r²SCAN+rVV10 predicts that a surface Mo atom (bonded to 2 O and 10 Mo, and to C of the adsorbate; 1.0 Å below the adsorbate-free surface's top heavy atom) beside reacted Hf(MeCp)2Me(OMe) (split into C13H17HfO (on Mo and O) and CH3 (on Mo)) on Mo(110)-(2×1) with 0.5 ML of O in threefold hollow sites (adsorption density 0.55 nm⁻²) (remark: other products may be lower) has a distance from Mo to its nearest bonded O neighbour of 2.09 Å, a longest Mo-O bond distance of 2.17 Å, a shortest Mo–Mo bond of 2.57 Å, a maximum Mo–Mo bond length of 3.21 Å and a bond length between surface Mo and adsorbate C of 2.46 Å.